First-principles data

* Cd3Zn5Se8 in Pmm2: HSE03+SOC calculated largest energy gap near the Fermi level 1.601 eV, calculated HOMO-LUMO energy gap ΔE_HL 1.601 eV
* IrCo2Al4 in R-3m: DFT-HSE06 average DOS within approximately ±0.4 eV of the Fermi level 0.429 states/eV per atom